InGaZnO4 in the amorphous phase, Zn atom (bonded to 4 O; 3.66 Å from the defect) at an O vacancy (charge 0; the missing O was bonded to 3 In and 1 Ga; nearest metals In at 1.5 Å, In at 2.1 Å, Ga at 2.5 Å, In at 2.8 Å and Ga at 3.5 Å) by DFT (r2SCAN) (remark: not checked against measurements; a learned potential made the glass; with the core hole its sign may differ) → initial-state Zn 1s binding-energy shift (relative to its element's mean in the defect-free film) 0.31 eV, initial-state Zn 1s binding-energy shift (relative to the same atom without the defect) 0.10 eV